Simulation summary

GaInAsBi [P3m1] ((11$\bar{2}$0)-plane biaxial strain: +2%, cell clamped out of plane) was studied in LDA, where its energy relative to the unstrained cell equals 8.154 meV/atom and its mean in-plane stress, positive in tension equals 2.297 GPa. Within PET-OMat-S+D3(BJ) (machine-learned potential), Al$_3$NO$_3$ [R$\bar{3}$m] (+2% [0001] uniaxial strain) is found to have an energy relative to the unstrained cell of 4.971 meV/atom and a uniaxial stress, positive in tension of 8.640 GPa. cubic CsO$_4$Cl [F$\bar{4}$3m] ((111)-plane biaxial strain: +3.6%, cell clamped out of plane) was studied in SevenNet-l3i5 (machine-learned potential), where its energy relative to the unstrained cell equals 3.745 meV/atom and its mean in-plane stress, positive in tension equals 0.675 GPa. CsSnIBr$_2$ perovskite [P4/mmm] (-2% [110] uniaxial strain) was studied in PBE, where its energy relative to the unstrained cell equals 1.158 meV/atom and its uniaxial stress, positive in tension equals -0.411 GPa. Within Stillinger-Weber (force field), Zn5S2Te3 [R3m] (-2.25% uniaxial strain along [1-100], other dimensions held) is found to have an energy relative to the unstrained cell of 6.977 meV/atom and a uniaxial stress, positive in tension of -4.138 GPa. Within LDA, Ga3AsSb2 [P3m1] (+1% biaxial strain in the (0001) plane) is found to have an energy relative to the unstrained cell of 1.961 meV/atom and a mean in-plane stress, positive in tension of 1.288 GPa. Within PBE, ordered Ge$_{0.6}$Si$_{0.4}$ [R3m] ((0001)-plane biaxial strain: -2.4%, cell clamped out of plane) is found to have an energy relative to the unstrained cell of 16.41 meV/atom and a mean in-plane stress, positive in tension of -5.052 GPa. MgCdZnO$_3$ [P$\bar{3}$m1] (+1% biaxial strain parallel to (11$\bar{2}$0)) was studied in SevenNet-l3i5 (machine-learned potential), where its energy relative to the unstrained cell equals 1.678 meV/atom and its mean in-plane stress, positive in tension equals 2.410 GPa. Within PBE, ordered Ba$_{0.5}$Ca$_{0.5}$TiO$_3$ [Imm2] (-1% [100] uniaxial strain) is found to have an energy relative to the unstrained cell of 0.926 meV/atom and a uniaxial stress, positive in tension of -2.169 GPa. Within PBEsol, SnSi$_5$C$_6$ [P3m1] (-4.5% [0001] uniaxial strain) is found to have an energy relative to the unstrained cell of 36.00 meV/atom and a uniaxial stress, positive in tension of -23.03 GPa. Within PBE+D4, Ba4P2FCl [C2/m] (+1% biaxial strain in the (010) plane) is found to have an energy relative to the unstrained cell of 1.089 meV/atom and a mean in-plane stress, positive in tension of 0.520 GPa. A two-dimensional crystal of YCl$_3$ (under an in-plane biaxial strain of +0.75%) was studied in PBE, where its energy relative to the unstrained cell equals 0.202 meV/atom and its mean in-plane stress, positive in tension equals 0.181 N/m. Within SevenNet-0 (machine-learned potential), A15 V$_3$Si [Pm$\bar{3}$n] (+1% biaxial strain parallel to (001)) is found to have an energy relative to the unstrained cell of 2.045 meV/atom and a mean in-plane stress, positive in tension of 2.464 GPa. α-AuO$_2$F$_6$ (-1% [100] uniaxial strain) was studied in rev-vdW-DF2, where its energy relative to the unstrained cell equals 0.186 meV/atom and its uniaxial stress, positive in tension equals -0.209 GPa. Within PBEsol, Sr$_2$AlNbO$_6$ [P4/mmm] (uniaxial [100] strain of +1.5%, laterally clamped) is found to have an energy relative to the unstrained cell of 2.681 meV/atom and a uniaxial stress, positive in tension of 4.947 GPa. ordered Mg$_{0.5}$Cd$_{0.5}$WO$_4$ [P2] (+1.2% [001] uniaxial strain) was studied in r2SCAN, where its energy relative to the unstrained cell equals 0.937 meV/atom and its uniaxial stress, positive in tension equals 2.279 GPa. SrAl$_2$ZrO$_6$ [Imm2] (+0.8% biaxial strain parallel to (001)) was studied in MACE-MPA-0 (machine-learned potential), where its energy relative to the unstrained cell equals 1.308 meV/atom and its mean in-plane stress, positive in tension equals 2.425 GPa. Within rev-vdW-DF2, ordered GeS$_{0.25}$Se$_{0.75}$ [Pm] (-2% biaxial strain parallel to (001)) is found to have an energy relative to the unstrained cell of 6.298 meV/atom and a mean in-plane stress, positive in tension of -2.222 GPa. Ni2AsBr [P-4m2] (+1.2% [100] uniaxial strain) was studied in PBEsol, where its energy relative to the unstrained cell equals 0.593 meV/atom and its uniaxial stress, positive in tension equals 0.898 GPa. CuAu-ordered Ga2AsP [P-4m2] (+1% biaxial strain in the (001) plane) was studied in GFN1-xTB (tight binding), where its energy relative to the unstrained cell equals 1.324 meV/atom and its mean in-plane stress, positive in tension equals 0.912 GPa. Within PBEsol, Al$_5$InAs$_3$P$_3$ [P1] (+3.6% [100] uniaxial strain) is found to have an energy relative to the unstrained cell of 9.515 meV/atom and a uniaxial stress, positive in tension of 3.837 GPa. Within PET-OMat-S (machine-learned potential), ordered Hg$_{0.5}$Zn$_{0.5}$Se [P3m1] (+2.4% [1$\bar{1}$00] uniaxial strain) is found to have an energy relative to the unstrained cell of 2.421 meV/atom and a uniaxial stress, positive in tension of 1.181 GPa. K$_2$PtSeS [Pmmm] (-1.6% biaxial strain parallel to (001)) was studied in LDA, where its energy relative to the unstrained cell equals 4.676 meV/atom and its mean in-plane stress, positive in tension equals -1.944 GPa. Within PET-MAD-S 1.6 (machine-learned potential), InAl$_3$N$_3$As [P3m1] (+3% biaxial strain parallel to (0001)) is found to have an energy relative to the unstrained cell of 17.48 meV/atom and a mean in-plane stress, positive in tension of 6.358 GPa.